Simulation summary

According to r2SCAN with spin-orbit coupling, rhombohedral BeAlAsTe (space group R3m, rhombohedral) has a linear coefficient of the conduction edge's spin splitting in r2SCAN of 0.00 eV Å, a share of Rashba's pattern in the conduction edge's spins in r2SCAN of 0.00 % and a valley splitting of the valence edge in r2SCAN of 0.000 meV.